Simulation summary

formula; symmetry; system; expt.; functional; remark; result
Mg₂Zn₃O₅; I4̄m2; -; -; r²SCAN; -; "mean lattice thermal conductivity at 300 K 28.45 W/(m K); lattice thermal conductivity across the c axis at 300 K 33.13 W/(m K); mean lattice thermal conductivity at 300 K with a single isotope of each element 30.56 W/(m K)"
MgSc₃N; Pm3̄m; -; -; OFR2; -; calculated band gap 0.00 eV
LaPtSb; P3m1; -; -; r²SCAN; -; formation energy -1.33 eV/atom
chalcopyrite copper aluminum diselenide; I4̄2d; biaxially strained by +2% in the (100) plane; unstrained CuAlSe2 (chalcopyrite, I-42d): band gap 2.71 eV; optB86b-vdW; -; calculated smallest direct gap 0.953 eV
BaCF; C2/m; (001) in-plane biaxial strain of +2.4%, no out-of-plane cell relaxation; -; r²SCAN; -; "lowest optical phonon at the zone centre (negative if imaginary) 54.83 cm⁻¹; mean electronic relative permittivity 2.731; long-wavelength refractive index (mean over directions) 1.653"
MgIrZn; Amm2; -; -; r²SCAN; -; "density of states within about 0.2 eV of the Fermi level 0.236 states/eV per atom; Drude plasma energy (mean over directions) 4.980 eV; resistivity times mean free path, ρλ (mean over directions) 15.68 10⁻¹⁶ Ω m²"
YRu2P2; I4/mmm; -; -; PET-OMat-S (machine-learned potential); without LO-TO splitting; highest zone-center phonon frequency 410 cm-1
dihafnium silicide; I4/mcm; (001) in-plane biaxial strain of +2.4%, no out-of-plane cell relaxation; -; HSE06; -; lowest optical phonon at the zone centre (negative if imaginary) 94.94 cm⁻¹
Ga₄TeS₃H₄; P1; -; -; r²SCAN+D3(BJ); -; mean electron effective mass 0.37 m_e
MgHgO₂; R3̄m; +2.4% strain along [0001], no Poisson relaxation; -; SevenNet-0 (machine-learned potential); -; "energy relative to the unstrained cell 9.826 meV/atom; uniaxial stress, positive in tension 9.287 GPa"
InGa₂BSb₄; Pm; -; -; r²SCAN; -; formation energy 0.06 eV/atom
MgCd2Sn2Se5; R3m; -; -; HISS; -; volume 24.1 Å³/atom
VZrCrRu; P4mm; -; -; GGA-PBEsol; -; volume 14.5 Å³/atom
Ga₃AlN₂P₂; P3m1; -; -; GGA-PBEsol; -; lowest optical phonon at the zone centre (negative if imaginary) 67.18 cm⁻¹
LuCuO₂; P6₃/mmc; -; -; LAK; doubtful: it includes the strain energy of another functional's geometry; formation energy -2.69 eV/atom
Cu₂Ga₂Se₃S; C2; at 2 gigapascals; -; HSE06; without LO-TO splitting; highest zone-center phonon frequency 348 cm-1